First-principles data

When the (010) face of Ru$_{5}$Gd$_{2}$B$_{4}$ (Fmmm) is calculated with RPBE, the activation barrier E$_{a}$ for N$_{2}$(ads) dissociation calculated with the RPBE functional is 1.35 eV, the E$_{a}$(N$_{2}$(g) dissociative adsorption, RPBE) is 0.11 eV, the dissociative chemisorption energy of N$_{2}$ with fragments on neighbouring sites at the RPBE level is -2.29 eV, the E$_{TS}$ for N$_{2}$ dissociation in RPBE is 0.11 eV and the RPBE E$_{ads}$(N$_{2}$, molecular) is -1.24 eV.

We ran RPBE on the (11-20) face of Ru$_{5}$V$_{2}$TiGe$_{2}$ (R3m) (remark: on (11−20), nearest to Ti and V) and found that its activation barrier E$_{a}$ for N$_{2}$(ads) dissociation calculated with the RPBE functional is 0.42 eV.

We ran RPBE on the (101) face of PtYbSi (Pnma) and found that its activation barrier E$_{a}$ for N$_{2}$(ads) dissociation calculated with the RPBE functional is 1.14 eV, its E$_{a}$(N$_{2}$(g) dissociative adsorption, RPBE) is 0.91 eV, its dissociative chemisorption energy of N$_{2}$ with fragments on neighbouring sites at the RPBE level is -0.38 eV, its E$_{TS}$ for N$_{2}$ dissociation in RPBE is 0.91 eV and its RPBE E$_{ads}$(N$_{2}$, molecular) is -0.23 eV.

We ran RPBE on the (101) surface of CeNiGa (Pnma) (remark: on (101), nearest to Ni) and found that its activation barrier E$_{a}$ for N$_{2}$(ads) dissociation calculated with the RPBE functional is 0.64 eV, its E$_{TS}$ for N$_{2}$ dissociation in RPBE is -0.02 eV and its dissociative chemisorption energy of N$_{2}$ with fragments on neighbouring sites at the RPBE level is -1.77 eV.